r2SCAN predicts that Cu2Au3Ga [Cmmm, no. 65] has an interband ε2 at 0.5 eV of 83, an interband ε2 at 0.75 eV of 31, an interband ε2 at 1 eV of 13, an interband ε2 at 1.25 eV of 7.2, an interband ε2 at 1.5 eV of 5.5 and an interband ε2 at 2 eV of 5.0.
r2SCAN gives CuCm4O7 [C2/m, no. 12] a shortest Cu–O bond length of 1.93 Å and a nearest-neighbour distance d(Cm–O) of 2.23 Å.
r2SCAN predicts that W3Mn8Al [P3m1, no. 156] has a maximum ρλ over the transport axes of 36.6 ×10⁻¹⁶ Ω m².
r2SCAN gives Mn2TaAl [Fm-3m, no. 225] a V/N of 14 Å³ per atom.
r2SCAN gives RhZn4Ga [C2/c, no. 15] a number of electrons in occupied 4p states per Ga atom of 3.1 and an occupied Ga 4p band centre relative to EF of -4.19 eV.
r2SCAN predicts that Fe3W4N8 [C2/m, no. 12] has a net spin moment of 0.3 μ_B/atom.
HSE06 gives Ag4(SeO4)I2 [Pna21, no. 33] a calculated bandgap energy of 2.1 eV.
HSE06 gives Li7Co3Mn2O12 [C2/m] a calculated bandgap energy of 3.6 eV.
r2SCAN+rVV10 predicts that Ge(NH3)2F4 [P21/c, no. 14] has a formation enthalpy of -1.4 eV per atom.
r2SCAN + SOC predicts that MgCuAs [Pnma, no. 62] has a spin splitting ΔEVB of 0.00 meV, a valence-band spin-splitting constant of 0.00 eV Å, a conduction band spin-splitting energy of 0.00 meV and a conduction-band spin-splitting coefficient α of 0.00 eV Å.
r2SCAN predicts that ordered Ba1.5Sr0.5Si [Pmc21, no. 26] has a shortest Ba–Si bond length of 3.27 Å and a shortest Sr–Si bond length of 3.27 Å.
HSE06 predicts that BaSrNH [R3m, no. 160] has a calculated smallest direct gap of 2.67 eV and a calculated band gap with SOC of 2.56 eV.
r2SCAN+rVV10 predicts that C4H6CdO6 [P-1, no. 2] has an average Bader volume per Cd atom of 14.7 Å³, an average Bader volume per H atom of 3.1 Å³, an average Bader volume per C atom of 7.5 Å³ and an average Bader volume per O atom of 16.6 Å³.
r2SCAN+rVV10 predicts that C16H20CoN14S2 [P-1] has a band gap pressure coefficient of -11.3 meV/GPa, a calculated volume deformation potential of the band gap aV of 0.18 eV, a calculated change in the smallest direct energy gap per unit volumetric strain of 0.07 eV, a fractional change in magnetic moment per fractional change in volume of -0.03 and a hydrostatic bulk modulus of 15.9 GPa.
r2SCAN predicts that CaPd5In2 [Immm] has a real part ε1 of the complex permittivity for 633 nm light of -6.9 and an optical dielectric constant (imaginary part, 633 nm) of 20.
r2SCAN+U+rVV10 gives NaMnI4 [C2/m, no. 12] a magnetization of 0.22 T and a P(EF) of 90 %.
r2SCAN predicts that MgNi6Ga5 [Cmmm, no. 65] has a volume-specific absorption cross-section σ_abs/V of a small sphere in H₂O (400–700 nm) of 23 μm²/μm³ and a volume-specific absorption cross-section σ_abs/V of a small sphere in H₂O (700–1350 nm) of 8.7 μm²/μm³.
r2SCAN gives Ca3P2F [C2/c, no. 15] an electron DOS mass mde of 3.3 m0, a CB effective density of states at 300 K of 1.5e+20 cm⁻³, an energy distance from the lowest conduction band to the next of 0.32 eV, a valence-band hole effective mass of 1.4 m0, a mh* (DOS) of 2.0 m0 and a valence band effective density of states Nv at 300 K of 6.9e+19 cm⁻³.
r2SCAN+rVV10 gives Rb3Ca2NpS6 [C2/m, no. 12] a V/N of 27 Å³ per atom.
r2SCAN gives ZrCoP [P21/m] an average Bader charge of Zr of 1.59 e, an average Bader charge of Co of -0.23 e and an average Bader charge of P of -1.36 e.
r2SCAN gives Mg2Pd3Au4 [C2/m, no. 12] an average Bader volume per Mg atom of 5.5 Å³, an average Bader volume per Pd atom of 18.3 Å³ and an average Bader volume per Au atom of 20.3 Å³.
r2SCAN predicts that the 119Sn Mössbauer effect in Hf3Sn [Pm-3m, no. 221] has a tin isomer shift referenced to SnO2 or CaSnO3 of 1.37 mm/s and a QS(Sn) of 0.00 mm/s.
HSE06 gives Cs2CuBr3 [C2/c] a calculated smallest direct gap of 4.00 eV and a calculated band gap with SOC of 3.97 eV.
r2SCAN+U gives FeInCrF6 [C2, no. 5] a V/N of 16 Å³ per atom.